Calculated properties

[r2SCAN+SOC] Rh3Cu5 intermetallic [R-3m, rhombohedral], neutral copper vacancy defect (site 1 of 3), 32-atom host supercell: density of states within about 0.4 eV of the Fermi level = 0.936 states/eV per atom
[HSE06 hybrid DFT] zirconium indium nitride (Zr2InN) [P6_3/mmc, hexagonal], fluorine on the nitrogen site, substitution level 1/8: density of states within about 0.4 eV of the Fermi level = 0.344 states/eV per atom
[r2SCAN+rVV10] Sr2Zn7Al intermetallic [P-4m2, tetragonal], neutral aluminum self-interstitial, 30-atom host supercell: density of states within about 0.4 eV of the Fermi level = 0.400 states/eV per atom
[DFT (PBEsol)] Ag3Al5 [P2/m], neutral Al vacancy (next to 3 Ag and 9 Al), 32-atom cell: density of states within about 0.4 eV of the Fermi level = 0.327 states/eV per atom
[r2SCAN meta-GGA] Cr3Sr2As2O2 [C2, monoclinic], silicon on the arsenic site, substitution level 1/8: density of states within about 0.4 eV of the Fermi level = 0.323 states/eV per atom, spin polarisation near the Fermi level = 17.69 %, net spin moment of the cell = 12.91 μB, largest spin moment on one atom = 3.245 μB
[vdW-DF-cx] L21 AlRu2Nb, lithium on the niobium site, 25% Li-doped: density of states within about 0.4 eV of the Fermi level = 0.636 states/eV per atom
[revTPSS] Ta4Pd intermetallic [P-1, triclinic]: density of states within about 0.4 eV of the Fermi level = 0.863 states/eV per atom
[r2SCAN meta-GGA] Pd10Au2SbAs [I4/mmm]: density of states within about 0.4 eV of the Fermi level = 0.487 states/eV per atom, energy of mixing from Pd5AuAs and Pd5AuSb in the P4/mmm structure = 7.626 meV/atom